Simulation summary

| formula | system | theory | remark | specific resistance of one spin channel alone (spin up) [fΩ m²] | specific resistance of one spin channel alone (spin down) [fΩ m²] |
|---|---|---|---|---|---|
| Co-for-Si substitution at the (011) twin boundary of MnP-structure NiSi | 1.51 solute atoms/nm² | r2SCAN + Landauer transport | this method missed its lab check on pure metals' clean boundaries; the solute hardly binds there; the solute's site lies off the boundary plane; what a magnetic solute adds depends strongly on the functional; may not be converged | 4.89 | 4.97 |
| Mn solute at the fcc Cu Σ3 (112)[1-10] STGB | Cu-site substitution, solute areal density 1.6 nm⁻² | PBEsol + Landauer transport | the same calculation in r2SCAN missed its lab check on pure metals' clean boundaries; the functionals differ widely on the added resistance; what a magnetic solute adds depends strongly on the functional; may not be converged | 0.217 | 0.496 |